Calculated properties

Zn₂GaO₂N [P6₃mc, hexagonal] / HSE06 / enthalpy of formation: -1.2 eV per atom